As_Ga close to the Al$_2$O$_3$–GaAs(001) interface, GaAs As-terminated, 5.2 Å deep in GaAs at the lower interface 2, As-terminated GaAs(001)/Al$_2$O$_3$, 4 As neighbours
functional: HSE06
remark: one site in one model; this method missed its lab check
defect level above the GaAs VBM for a change of charge from +2 to +1 with atoms frozen in the initial-state geometry: 0.51 eV
Franck-Condon relaxation energy in charge state +1 after the vertical transition from +2: 0.19 eV
defect level above the GaAs VBM for a change of charge from +1 to +2 with atoms frozen in the initial-state geometry: 0.13 eV
Franck-Condon relaxation energy in charge state +2 after the vertical transition from +1: 0.19 eV
1D configuration coordinate offset ΔQ, charge states +2/+1: 2.3 amu^½ Å

oxygen vacancy near the interface of (110)-oriented GaAs with HfO$_2$, 2.0 Å deep in a-HfO$_2$ from interface 1 (top (110) surface of GaAs), 3-fold Hf-coordinated site
functional: HSE06
remark: one site in one model; one charge is only metastable; the glass itself may hold the carrier; this method missed its lab check
defect level above the GaAs VBM for a change of charge from -1 to 0 with atoms frozen in the initial-state geometry: 1.01 eV
Franck-Condon relaxation energy in charge state 0 after the vertical transition from -1: 0.50 eV
1D configuration coordinate offset ΔQ, charge states 0/-1: 3.1 amu^½ Å